{"compound": "OH-terminated α-cristobalite SiO2(101) with 4.9 OH nm⁻² as single silanols", "system": "reaction O-Mg(C5H5)* + N2H4 → O-Mg(NHNH2)* + CpH (co-reactant's ligand exchange; following O-H* + MgCp2 → O-Mg(C5H5)* + CpH; the grafted Mg is bonded to one O and one OH of the surface), 1.63 nm² cell", "method": "HSE06-D3(BJ)//r²SCAN+rVV10", "remark": "r2SCAN+rVV10 missed its lab check on barriers; a lower path may exist", "ΔE‡ relative to the adsorbed reactants [eV]": 1.16, "barrier height measured from the separated reactants [eV]": 0.10}